rev-vdW-DF2 predicts that Ta on Zr's site in free-standing monolayer 1T-ZrSe2 (remark: not checked against measurements) has a formation energy when neutral (from bcc Ta and hcp Zr) of 2.04 eV.
RPBE//r²SCAN+rVV10 predicts that tetrakis(dimethylamido)zirconium adsorbed on bare TiN(100) slab (A = 1.16 nm² per cell) (remark: not checked against measurements) has a molecular adsorption energy, E(surface + molecule) − E(surface) − E(molecule) of 0.58 eV.
PBEsol + Kubo-Greenwood gives randomly distributed substitutional Cl on N sites in Mo2N (space group No. 141) (mean over directions with stationary atoms, defect-to-lattice-site ratio 12.0:100, or 36% of the nitrogen positions) (remark: not checked against measurements; the perfect host distorts too; even the perfect host changes shape in PBEsol, so it may not keep this structure; the lattice partly rebuilt itself on relaxing; a cell changed shape, which a film might not allow; not fully relaxed) an electrical resistivity in the T → 0 limit of 149 μΩ·cm and a specific residual resistivity of the defects ρ_0/c of 12 μΩ cm per % of sites.
RPBE//r²SCAN+rVV10 predicts that the etch step F2(g) → 2 F (each on 1 Si) (F2 breaking its F-F bond) on adsorbate-free Si(100)-p(2×2) with tilted Si–Si dimers (simulation cell of 1.18 nm²) (remark: not checked against measurements) has a reaction energy ΔE_r (product relative to isolated reactants) of -8.53 eV.
r²SCAN+rVV10 predicts that a 4-monolayer MoS2 film in the AbA/BcB/CaC/AbA configuration (anion positions in capital letters, lowest atomic plane first) has a perpendicular separation of neighbouring atomic planes across the gap between layers 1 and 2 from the bottom of 3.102 Å, a perpendicular separation of neighbouring atomic planes across the gap between layers 2 and 3 from the bottom of 3.094 Å and a perpendicular separation of neighbouring atomic planes across the gap between layers 3 and 4 from the bottom of 3.102 Å.
ωB97M-V/SMD//B3LYP-D4 predicts that the aqueous cleavage of the Si-N bond of Si(OH)2-NH in the ring Si(OH)2NH(SiH2NH)2 (a cluster model of silicon nitride) by OH⁻ (3 further explicit waters, etchant at 1 mol/L, associative path) (remark: this method missed its lab check) has a ΔG of the reactant complex vs. separated reactants (25 °C) of 0.0 kJ mol⁻¹, a Gibbs free energy of the first transition state (Si-O bond formation) relative to the separated reactants at 25 °C of 45.3 kJ mol⁻¹, a ΔG of the adduct intermediate with respect to the separate reactants at 25 °C of 28.0 kJ mol⁻¹, a free energy of the second transition state (Si–N bond breaking and 2 hydrogen transfers) with respect to the isolated reactants at 25 °C of 53.6 kJ mol⁻¹ and a Gibbs energy ΔG of the post-reactive complex relative to the reactants at infinite separation (25 °C) of -47.4 kJ mol⁻¹.
r2SCAN meta-GGA predicts that an In atom (bonded to 5 O; 3.96 Å from the defect) at interstitial H (charge +1; as a hydroxyl; nearest metals In at 2.5 Å, In at 2.7 Å, In at 2.7 Å, Zn at 2.8 Å and Zn at 3.0 Å) in amorphous InGaZnO_x (In/Ga/Zn molar ratio 5/1/6) (remark: such values missed their lab check, which had only other elements; a learned potential made the glass) has a C_Q (e²qQ/h) of ¹¹⁵In of 157 MHz and an electric-field-gradient (EFG) asymmetry η of 0.27.
r²SCAN+rVV10 on r²SCAN geometries gives amorphous Ta2O5 with one added Ru atom (-1 charge state, Fermi level at the middle of the gap, averaged over supercells using the most stable site in each) (remark: not checked against measurements; a learned potential made the glass; charge or spin leaves the guest in some cells) a solution energy with bulk ruthenium as the reference state of 4.12 eV and a dissolution energy with respect to a free Ru atom of -2.55 eV.